First-principles data

## In_2 cluster on the clean RuO2(110) surface, lowest-energy flat-lying configuration
PBEsol results
remark: the slab's magnetism may be an artefact
r_min(In-In) within the cluster: 3.63 Å
shortest distance to a surface O atom: 2.13 Å
net Bader charge of the cluster: 1.46 e
cluster net spin magnetic moment from Hirshfeld analysis: 0.0 Bohr magnetons
cluster–support adhesion energy, E_adh (gas-phase cluster fixed in the adsorbed geometry as reference, positive for binding): 4.96 eV